## WHfSe4 in P3m1
LDA results
volume: 21.3 Å³/atom

## Rb2Pd3MnO6 in R-3m
PBE+U results
net magnetic moment μ: 0.00 μB/atom

## hexagonal SbVS₄ in P6₃/mmc, #194, no spin
LDA results
average DOS within approximately ±0.4 eV of the Fermi level: 0.655 states/eV per atom

## Zn6S5Se in P3m1
GGA-PBEsol results
calculated bandgap energy: 1.55 eV

## trigonal NiFe₂ in P-3m1, #164, -0.75% biaxial strain in the (10-10) plane
MEAM (force field) results
volume: 11.5 Å³/atom

## monoclinic Al₆MgAuHf₄ in C2/m, #12
GGA-PBEsol results
formation enthalpy: -0.42 eV per atom

## orthorhombic AlLaO₃ in Imma, #74, at 9 GPa
SevenNet-l3i5 (machine-learned potential) results
enthalpy relative to the Pm-3m phase: -3.41 meV per atom

## In₆Se₅S, nanosheet
LDA results
ionization potential (IP): 6.17 eV

## cubic AlAgLi₂ in Fm-3m, #225
GGA-PBE results
C44: 48.78 GPa
Poisson's ratio from the Hill-averaged bulk and shear moduli: 0.316

## orthorhombic ZnSn₂CdO₄ in Pmm2, #25, at 6 GPa
r2SCAN+D3(BJ) results
volume: 14.5 Å³/atom

## orthorhombic Pb₂SSe in Pmm2, #25, +1% uniaxial strain along [010]
GGA-PBE results
unit-cell parameter a: 4.317 Å
unit-cell parameter b: 6.175 Å
cell parameter along the c axis: 4.352 Å
ρ_calc: 7.520 g/cm3
nearest-neighbor distance averaged over all atoms: 2.978 Å
d_min(S–first shell): 2.917 Å

## CdZnSn2O6 in R3
GGA-PBE results
unit-cell parameter a: 5.458 Å
cell parameter along the c axis: 14.65 Å
ρ_calc: 6.736 g/cm3
nearest-neighbor distance averaged over all atoms: 2.082 Å